DFT results

Ag2PdF4, slab cut parallel to the (010) plane, thickness ≈ 9 Å, indices referred to the ordered cell, H substituted for the outermost F | HSE06 hybrid DFT | ionization energy 6.45 eV
Zr3NbN4 in R-3m | HSE06 hybrid DFT | computed energy band gap 0.00 eV
Zr6PdIn in No. 139, (100) face, 8.8 Å thick | r2SCAN meta-GGA | average DOS within approximately ±0.2 eV of the Fermi level 1.079 states/eV per atom
β-BaV2P4O14, titanium incorporated on the vanadium sublattice, sublattice concentration 1/4 | HSE06 hybrid DFT (remark: doubtful) | computed largest gap near EF 2.053 eV
SnBr2 in No. 176, (10-10) face, 14.3 Å thick | HSE12s | ionization energy 6.76 eV
W4SiSe7 in No. 12, intermediate defect pair | r²SCAN+rVV10 | pair interaction energy (negative = attractive) -0.432 eV
CaRhSn2 in P21/m | DFT (PBEsol) | average DOS within approximately ±0.4 eV of the Fermi level 0.399 states/eV per atom
Pd5Al3 in No. 55, platinum incorporated on the palladium sublattice (next to 5 Al and 7 Pd), sublattice concentration 1/20 | r2SCAN meta-GGA | ΔE_sub -0.21 eV
Pb3SeTe2 in No. 129 | SCAN+rVV10 (remark: doubtful: it includes the strain energy of another functional's geometry) | enthalpy of formation -0.42 eV/atom
Mg2TiIr5B2 in No. 127, tantalum incorporated on the titanium sublattice, sublattice concentration 1/4 | HSE06 hybrid DFT (remark: doubtful) | ΔE_sub 0.60 eV
TaW3S7Se in No. 6, phosphorus incorporated on the sulfur sublattice (site 5 of 7), sublattice concentration 1/28 | r²SCAN+D3(BJ) | unit-cell parameter a 5.593 angstrom | unit cell dimension b 3.225 angstrom | unit cell dimension c 12.36 angstrom | ⟨dNN⟩ (dopant site, 3-fold coordination) 2.433 angstrom | per-atom volume change ΔV/V0 -0.083 %
Cu2NiAsS4 in No. 121, zinc incorporated on the copper sublattice, sublattice concentration 1/8 | r2SCAN meta-GGA | unit-cell parameter a 5.264 angstrom | unit cell dimension c 10.37 angstrom | ⟨dNN⟩ (dopant site, 4-fold coordination) 2.332 angstrom | per-atom volume change ΔV/V0 1.004 %
MgNi2Si2 in No. 139, (100) face, 7.6 Å thick | r2SCAN meta-GGA | surface formation energy 1.47 J m⁻²
Hf2PdSi2 in No. 12 | DFT (PBEsol) | enthalpy of formation -0.93 eV/atom
ZrS3 in No. 11, iron incorporated on the sulfur sublattice (site 1 of 3), Fe doping level: 4.17% | SCAN+rVV10 | total magnetic moment per cell 2 μB | max. atomic spin moment ms 2.538 μB
Au3Cu2Ge in No. 123, (110) face, 6.6 Å thick | DFT (PBEsol) | computed energy band gap 0.00 eV